tetragonal Nb₂Co [I4/mcm] (biaxial ε∥ = +3%, (110) plane) was studied in DFT-r2SCAN, where its a-axis lattice constant equals 6.061 Å, its lattice parameter c equals 5.150 Å, its mass per unit volume equals 8.613 g/cm^3, its mean nearest-neighbour (NN) spacing equals 2.596 Å, its shortest Nb nearest-neighbour distance equals 2.565 Å and its first-shell Nb bond distance (max.) equals 3.293 Å.
Within DFT-r2SCAN, cubic Ba₂RhNbO₆ [Fm3̄m] is found to have a calculated direct band gap of 1.336 eV.
orthorhombic BiMoN₃ [Cmcm] (biaxial ε∥ = -1%, (001) plane) was studied in DFT-r2SCAN, where its calculated direct band gap equals 1.229 eV.
Experimentally, unstrained ZnAg (phase not stated) has a resistivity of 6.2 μΩ cm (298 K). Within DFT-PBEsol, rhombohedral ZnAg [R3̄m] (using the AuAg cell parameters) is found to have a phonon resistivity ρph perpendicular to c at T = 300 K of 8.606 uOhm cm, a phonon-limited resistivity along the c axis at 300 K of 7.258 uOhm cm, a λep of 0.562 and an electron mean free path λ (300 K) of 11.54 nm.
tetragonal RbK₂AgO₂ [I4/mmm] was studied in DFT-r2SCAN, where its mass per unit volume equals 3.642 g/cm^3, its mean nearest-neighbour (NN) spacing equals 2.369 Å and its a-axis lattice constant equals 5.389 Å.
V2AlC MAX phase [P63/mmc] (-1.5% biaxial strain in the (11-20) plane) was studied in DFT-r2SCAN (remark: without LO-TO splitting), where its highest Γ-point phonon frequency equals 726 cm^-1.
Sr3Ca3Ga4As8 [C2] was studied in rev-vdW-DF2, where its V/N equals 26.1 Å3/atom.
Within DFT-r2SCAN, rhombohedral Be₂Cd₃STe₄ [R3m] is found to have an E_f of -0.42 eV atom⁻¹.
trigonal CaNi₂LiZn₂ [P3̄m1] was studied in HSE03, where its lowest zone-center optical phonon frequency (negative if imaginary) equals 57.54 cm^-1.
Within DFT-PBEsol, pirquitasite (silver zinc tin sulfide) [I4̄] (under 8 GPa pressure) is found to have a lowest zone-center optical phonon frequency (negative if imaginary) of -32.30 cm^-1.
Within LAK, trigonal ScAl₂Si₂ [P3̄m1] is found to have a N(E) within ~0.2 eV of EF of 0.340 states/eV per atom.
Within DFT-PBEsol, delta-tungsten carbide (biaxial ε∥ = -1.5%, (112̄0) plane) (remark: without LO-TO splitting) is found to have a highest Γ-point phonon frequency of 650 cm^-1.
Within evGW0@r2SCAN, rhombohedral CdB₂TiO₆ [R3̄] is found to have a calculated direct band gap of 5.620 eV.
Within r2SCAN+SOC, orthorhombic ordered CaAuAs₀.₇₅P₀.₂₅ [Fmm2] is found to have a N(E) within ~0.4 eV of EF of 0.215 states/eV per atom and an energy relative to the composition-weighted average of CaAuAs and CaAuP in their P6̄m2 forms of -0.711 meV atom⁻¹.
Within vdW-DF2, trigonal NiAuPb₂ [P3̄m1] (biaxial ε∥ = -3.6%, (101̄0) plane) (remark: without LO-TO splitting) is found to have a highest Γ-point phonon frequency of 183 cm^-1.
tetragonal YAsTe [P4/nmm] was studied in vdW-DF2, where its V/N equals 28.0 Å3/atom.